First-principles data

formula, space group, system, method, remark, ΔEf [eV per atom]
Ge2 Mo1 Si2 W1, Amm2, -, r2SCAN, -, -0.16
As1 S5 Sc6, C2/m, -, HSE06, doubtful: it includes the strain energy of another functional's geometry, -1.97
Hg1 Pb2 S3, C2/m, -, LDA, doubtful: it includes the strain energy of another functional's geometry, -0.43
CuC₄NH₃I, P-1, "two-dimensional (2D) nanosheet, thickness 1 layer", LDA, doubtful: it includes the strain energy of another functional's geometry, -0.09
C2 Ga2 Mn1 V3, P3m1, -, LDA, doubtful: it includes the strain energy of another functional's geometry, -0.48
Ba2 O7 Sr1 Ti2, Cmmm, -, SevenNet-0 (machine-learned potential), -, -3.08
F6 Sr1 V1 Zn1, P312, -, r²SCAN+rVV10, doubtful: it includes the strain energy of another functional's geometry, -3.28
Sc2Co3Al, R-3m, -, optB86b-vdW, doubtful: it includes the strain energy of another functional's geometry, -0.45